Calculated properties

formula, symmetry, case, method, remark, work function Φ [eV]
Ru2GeSi, -, "film with its surfaces parallel to the (100) planes, ca. 10 Å thick, outermost germanium exchanged for palladium", HSEsol, -, 4.57
KNi2Se2, "I4/mmm, no. 139", "(1 0 0) surface, 7.7 Å thin film", r²SCAN, -, 3.89
Y2C2IBr, "Cm, no. 8", "2D sheet, 1-layer-thick film", PBE+D3(BJ), doubtful, 4.52
Ag2Cd, "Immm, no. 71", "(0 1 0) surface, 8.3 Å thin film", vdW-DF-cx, -, 4.31
ZIS, -, "Zn-site Li (Li_Zn) in a sheet, 1 out of 4", PBEsol, doubtful, 6.26
LaIr2As2, "P4/nmm, no. 129", "(1 0 0) surface, 6.5 Å thin film", PBE, -, 3.87
AgPdAl2, Fm-3m, "(110) surface, 8.9 Å film", r²SCAN, -, 4.56
RuGe, "Pm-3m, no. 221", "(1 1 0) surface, 8.5 Å thin film", r²SCAN, -, 4.88